Calculated properties

[PBEsol on HSE06 geometries] hexagonal lanthanum(III) oxide, Si_La–Y_La, charge 0, spin 1/2, about Cs symmetry, nucleus: La with 7 O at 2.37 to 2.83 Å, 5.2 Å from the atom with the most spin (remark: this charge is never the stable one): spin density integrated over the atom's Voronoi cell = 0.057 electrons
[r2SCAN-D4/SMD//B3LYP-D4] H3PO4-induced splitting of Si(OH)3-OSi(OH)3 (SiO2 model cluster) at its Si–O bond under aqueous conditions, 4 extra explicit H2O, [etchant] = 1 M, associative pathway (remark: this method missed its lab check; the change with temperature is unreliable): log10 of the Eyring rate constant per bond (s⁻¹) at 80 °C and 1 M etchant = 2.5, log10 of the Eyring rate constant per bond (s⁻¹) at 160 °C and 1 M etchant = 2.1
[hybrid DFT (HSE06)] 4H-carborundum, Al_Si–Be_Si, 4H polytype, charge -1, spin 1, on the hexagonal site of Si and the hexagonal site of Si, about C1 symmetry, nucleus: Al with 4 C at 1.96 to 2.01 Å, part of the defect, 3.63 Å from the atom with the most spin (remark: the ground state is unsure): ²⁷Al nuclear quadrupole coupling constant (NQCC) = 6.60 MHz, EFG asymmetry parameter η = 0.42, spin density integrated over the atom's Voronoi cell = 0.032 electrons, atomic s spin population ρs (PAW sphere) = -0.002 electrons, p-orbital spin population in the atom's PAW sphere = 0.019 electrons, atomic d spin population ρd (PAW sphere) = 0.011 electrons
[r2SCAN+rVV10//rev-vdW-DF2] surface step MoO2Cl2* + Si* → MoO2Cl* + SiCl* on an Mo(321) slab carrying 5.4 preadsorbed Si atoms per nm², surface cell area 1.11 nm² (remark: the same calculation in rev-vdW-DF2 missed its lab check on clean surfaces' barriers; the barrier may be too low, as DFT didn't follow the whole path): ETS(covered) − ETS(clean), both relative to the gas phase = 3.49 eV
[LAK with a full core hole on r2SCAN geometries] amorphous oxide of In and Zn in the atomic ratio 1:1, O atom (neighbours Zn at 1.95 Å (which has 4 O), In at 2.07 Å (5 O), In at 2.14 Å (6 O), In at 2.25 Å (5 O); 2.55 Å from the defect) at an O vacancy (charge 0; the missing O was bonded to 3 In and 1 Zn; nearest metals Zn at 1.6 Å, In at 2.0 Å, In at 2.0 Å, In at 2.9 Å and In at 3.1 Å) (remark: such values missed their lab check; a learned potential made the glass): O K-edge NEXAFS onset shift referenced to the same atom without the defect = -0.35 eV, ΔE_centroid (O K-edge XAS, relative to the same atom without the defect) = 0.03 eV
[LAK on r2SCAN geometries] amorphous oxide of In and Ga in the atomic ratio 2:1, O atom (bonded to 3 In; 2.89 Å from the defect) at interstitial H (charge -1; as H on metal; nearest metals In at 1.7 Å, In at 2.7 Å, In at 2.9 Å, In at 3.3 Å and In at 3.4 Å) (remark: such values missed their lab check; a learned potential made the glass; usually not the lowest form at this charge; includes a lasting rearrangement of the glass): nuclear quadrupole coupling constant C_Q of ¹⁷O = 4.07 MHz
[DFT (r2SCAN)] interstitial O at the asymmetric 52.2° grain boundary (3 -4 0)/(2 -11 10) (Σ75) in CsCl-type NiAl, site ranked 45 of 141 from the most stable by a learned potential, 0.81 solute atoms per nm² (remark: not checked against measurements; counted from an added atom in the bulk, though it's lower there on a host's site): segregation energy from an interstitial site in bulk NiAl (negative if bound) = -1.04 eV
[r2SCAN+rVV10] one V atom on a free-standing octahedral (1T) PtS2 monolayer missing one S atom from its upper face (remark: this method missed its lab check; a lower state that displaces an atom of the sheet isn't counted): E_bind at the most favourable binding site, free-atom reference, positive when bound = 4.76 eV, formation energy at the most stable site, referenced to bulk V = 0.15 eV